First-principles data

tetragonal Ba₅Ag₂In (I4/mcm) by r2SCAN -> Ba 5p PDOS per atom integrated over occupied states 6.0, occupied Ba 5p band centre relative to EF -14.58 eV, Ag 4d PDOS per atom integrated over occupied states 9.9, occupied Ag 4d band centre relative to EF -5.00 eV, In 5s PDOS per atom integrated over occupied states 1.7, occupied In 5s band centre relative to EF -4.95 eV
tetragonal Ni₂PtGe (P4/mmm) by r2SCAN -> Ge 4p PDOS per atom integrated over occupied states 2.9, occupied Ge 4p band centre relative to EF -5.25 eV
tetragonal Ba₂RhZn₃Ge₄ (P-4m2) by r2SCAN -> Ba 5p PDOS per atom integrated over occupied states 6.0, occupied Ba 5p band centre relative to EF -13.44 eV, Rh 4d PDOS per atom integrated over occupied states 8.5, occupied Rh 4d band centre relative to EF -2.18 eV, Zn 3d PDOS per atom integrated over occupied states 10, occupied Zn 3d band centre relative to EF -7.57 eV
monoclinic C₁₅H₁₇N₃O₂ (P2₁) by r²SCAN+rVV10 -> C 2p PDOS per atom integrated over occupied states 2.7, normalized first moment of the occupied C 2p projected density of states about the VBM -5.32 eV, H 1s PDOS per atom integrated over occupied states 0.7, normalized first moment of the occupied H 1s projected density of states about the VBM -5.79 eV, O 2p PDOS per atom integrated over occupied states 4.7, normalized first moment of the occupied O 2p projected density of states about the VBM -3.52 eV
Hf3ZrBN3 (Pm-3m) by r2SCAN -> Hf 5d PDOS per atom integrated over occupied states 2.6, occupied Hf 5d band centre relative to EF -4.06 eV, Zr 4d PDOS per atom integrated over occupied states 2.4, occupied Zr 4d band centre relative to EF -4.36 eV, B 2p PDOS per atom integrated over occupied states 2.6, occupied B 2p band centre relative to EF -2.92 eV
orthorhombic Ba₄CoTa₁₀O₃₀ (Imm2) by r²SCAN+U -> Ba 5p PDOS per atom integrated over occupied states 5.9, normalized first moment of the occupied Ba 5p projected density of states about the VBM -10.81 eV, Co 3d PDOS per atom integrated over occupied states 7.2, normalized first moment of the occupied Co 3d projected density of states about the VBM -2.57 eV, Ta 5d PDOS per atom integrated over occupied states 2.3, normalized first moment of the occupied Ta 5d projected density of states about the VBM -3.95 eV
Zr3Pd4As4 (Pm) by r2SCAN -> As 4p PDOS per atom integrated over occupied states 3.7, occupied As 4p band centre relative to EF -4.03 eV
YWO4Cl (C2/m) by r2SCAN -> Y 4d PDOS per atom integrated over occupied states 1.1, normalized first moment of the occupied Y 4d projected density of states about the VBM -3.18 eV, W 5d PDOS per atom integrated over occupied states 3.1, normalized first moment of the occupied W 5d projected density of states about the VBM -4.50 eV, O 2p PDOS per atom integrated over occupied states 4.8, normalized first moment of the occupied O 2p projected density of states about the VBM -2.95 eV
PtVTe4 (C2/m) by r²SCAN+rVV10 -> Te 5p PDOS per atom integrated over occupied states 4.2, occupied Te 5p band centre relative to EF -2.86 eV
trigonal Ga₂Cr₄O₉ (P-3c1) by r²SCAN+U -> O 2p PDOS per atom integrated over occupied states 5.0, normalized first moment of the occupied O 2p projected density of states about the VBM -3.71 eV
hexagonal SrYSi₄N₇ (P6₃mc) by r2SCAN -> Y 4d PDOS per atom integrated over occupied states 1.4, normalized first moment of the occupied Y 4d projected density of states about the VBM -3.10 eV, Si 3p PDOS per atom integrated over occupied states 1.1, normalized first moment of the occupied Si 3p projected density of states about the VBM -4.99 eV, N 2p PDOS per atom integrated over occupied states 4.5, normalized first moment of the occupied N 2p projected density of states about the VBM -3.31 eV
tetragonal Zr₂Ni₂IrPtAl₂ (P-4m2) by r2SCAN -> Pt 5d PDOS per atom integrated over occupied states 8.9, occupied Pt 5d band centre relative to EF -4.42 eV, Al 3p PDOS per atom integrated over occupied states 2.5, occupied Al 3p band centre relative to EF -3.74 eV
triclinic Pd₄Au₂Sn (P1) by r2SCAN -> Pd 4d PDOS per atom integrated over occupied states 9.4, occupied Pd 4d band centre relative to EF -2.59 eV, Au 5d PDOS per atom integrated over occupied states 9.7, occupied Au 5d band centre relative to EF -4.26 eV, Sn 5s PDOS per atom integrated over occupied states 1.4, occupied Sn 5s band centre relative to EF -8.01 eV
monoclinic LaNi₈P₂ (C2/m) by r2SCAN -> P 3p PDOS per atom integrated over occupied states 3.8, occupied P 3p band centre relative to EF -5.47 eV
monoclinic Na₃Tl₂RuO₆ (C2/m) by r2SCAN -> Tl 6s PDOS per atom integrated over occupied states 1.1, occupied Tl 6s band centre relative to EF -5.86 eV, Tl 6p PDOS per atom integrated over occupied states 0.7, occupied Tl 6p band centre relative to EF -4.87 eV, Ru 4d PDOS per atom integrated over occupied states 6.0, occupied Ru 4d band centre relative to EF -3.57 eV
monoclinic Ba₂HgBiP (P2₁/m) by r²SCAN+rVV10 -> Ba 5p PDOS per atom integrated over occupied states 6.0, normalized first moment of the occupied Ba 5p projected density of states about the VBM -13.80 eV, Hg 5d PDOS per atom integrated over occupied states 9.9, normalized first moment of the occupied Hg 5d projected density of states about the VBM -7.70 eV, Bi 6s PDOS per atom integrated over occupied states 1.9, normalized first moment of the occupied Bi 6s projected density of states about the VBM -10.76 eV
hexagonal Ni₆CuZn (P-6m2) by r2SCAN -> Ni 3d PDOS per atom integrated over occupied states 8.9, occupied Ni 3d band centre relative to EF -2.00 eV, Cu 3d PDOS per atom integrated over occupied states 9.7, occupied Cu 3d band centre relative to EF -3.04 eV, Zn 3d PDOS per atom integrated over occupied states 10, occupied Zn 3d band centre relative to EF -7.40 eV
trigonal Y₃BiSb₂ (P-3m1) by r²SCAN+rVV10 -> Y 4d PDOS per atom integrated over occupied states 2.0, Bi 6s PDOS per atom integrated over occupied states 1.6, occupied Bi 6s band centre relative to EF -10.76 eV, Bi 6p PDOS per atom integrated over occupied states 3.9, occupied Bi 6p band centre relative to EF -2.16 eV, Sb 5s PDOS per atom integrated over occupied states 1.5
orthorhombic CoInSn (Fddd) by r2SCAN -> Co 3d PDOS per atom integrated over occupied states 8.0, occupied Co 3d band centre relative to EF -1.71 eV, In 5s PDOS per atom integrated over occupied states 1.2, occupied In 5s band centre relative to EF -5.54 eV, In 5p PDOS per atom integrated over occupied states 2.1, occupied In 5p band centre relative to EF -4.04 eV
orthorhombic Y₂BiTeO₈ (Cmmm) by r2SCAN -> Y 4d PDOS per atom integrated over occupied states 1.1, occupied Y 4d band centre relative to EF -3.50 eV, Bi 6s PDOS per atom integrated over occupied states 1.5, occupied Bi 6s band centre relative to EF -8.84 eV, Bi 6p PDOS per atom integrated over occupied states 1.2, occupied Bi 6p band centre relative to EF -4.57 eV
orthorhombic Cs₃Rh₂O₄ (Cmcm) by r2SCAN -> Cs 5p PDOS per atom integrated over occupied states 5.9, normalized first moment of the occupied Cs 5p projected density of states about the VBM -9.01 eV, Rh 4d PDOS per atom integrated over occupied states 7.5, normalized first moment of the occupied Rh 4d projected density of states about the VBM -2.42 eV, O 2p PDOS per atom integrated over occupied states 5.0, normalized first moment of the occupied O 2p projected density of states about the VBM -3.67 eV
cubic MgAu₂Al (Fm-3m) by r2SCAN -> Au 5d PDOS per atom integrated over occupied states 9.7, occupied Au 5d band centre relative to EF -5.55 eV, Al 3p PDOS per atom integrated over occupied states 2.9, occupied Al 3p band centre relative to EF -4.13 eV
cubic Ba₂GaSn₆ (Fm-3m) by r2SCAN -> Sn 5s PDOS per atom integrated over occupied states 1.6, occupied Sn 5s band centre relative to EF -6.94 eV, Sn 5p PDOS per atom integrated over occupied states 2.7, occupied Sn 5p band centre relative to EF -2.64 eV
orthorhombic Ca₂Ni₂RhGe₂ (Pmma) by r2SCAN -> Ge 4p PDOS per atom integrated over occupied states 3.5, occupied Ge 4p band centre relative to EF -3.14 eV
cubic HfVF₆ (Fm-3m) by r²SCAN+U -> Hf 5d PDOS per atom integrated over occupied states 1.4, normalized first moment of the occupied Hf 5d projected density of states about the VBM -7.47 eV, V 3d PDOS per atom integrated over occupied states 3.3, normalized first moment of the occupied V 3d projected density of states about the VBM -0.69 eV, F 2p PDOS per atom integrated over occupied states 5.6, normalized first moment of the occupied F 2p projected density of states about the VBM -6.54 eV
C6H20CuMnO16 (P-1) by r²SCAN+U+rVV10 -> Cu 3d PDOS per atom integrated over occupied states 9.2, normalized first moment of the occupied Cu 3d projected density of states about the VBM -1.98 eV, Mn 3d PDOS per atom integrated over occupied states 5.2, normalized first moment of the occupied Mn 3d projected density of states about the VBM -1.93 eV, H 1s PDOS per atom integrated over occupied states 0.4, normalized first moment of the occupied H 1s projected density of states about the VBM -7.36 eV
tetragonal TiPd₆Tl (P4/mmm) by r2SCAN -> Ti 3d PDOS per atom integrated over occupied states 2.6, occupied Ti 3d band centre relative to EF -2.55 eV, Pd 4d PDOS per atom integrated over occupied states 9.3, occupied Pd 4d band centre relative to EF -2.75 eV, Tl 6s PDOS per atom integrated over occupied states 1.4, occupied Tl 6s band centre relative to EF -6.74 eV
monoclinic C₁₄H₁₆Ag₂F₆N₆O₈S₂ (C2/m) by r²SCAN+rVV10 -> Ag 4d PDOS per atom integrated over occupied states 9.8, normalized first moment of the occupied Ag 4d projected density of states about the VBM -2.15 eV, C 2p PDOS per atom integrated over occupied states 2.3, normalized first moment of the occupied C 2p projected density of states about the VBM -6.22 eV, O 2p PDOS per atom integrated over occupied states 4.9, normalized first moment of the occupied O 2p projected density of states about the VBM -4.49 eV
Ni2PtSb (P4/mmm) by r2SCAN -> Sb 5p PDOS per atom integrated over occupied states 3.4, occupied Sb 5p band centre relative to EF -5.64 eV
monoclinic MgGa₂V₃O₈ (C2/m) by r²SCAN+U -> O 2p PDOS per atom integrated over occupied states 5.1, occupied O 2p band centre relative to EF -5.48 eV
monoclinic Rh₂Pt₈Sn (C2/m) by r2SCAN -> Sn 5p PDOS per atom integrated over occupied states 2.6, occupied Sn 5p band centre relative to EF -5.30 eV
orthorhombic La₃Au₉Ga₂ (Immm) by r2SCAN -> Ga 4s PDOS per atom integrated over occupied states 1.4, occupied Ga 4s band centre relative to EF -6.35 eV, Ga 4p PDOS per atom integrated over occupied states 2.4, occupied Ga 4p band centre relative to EF -3.45 eV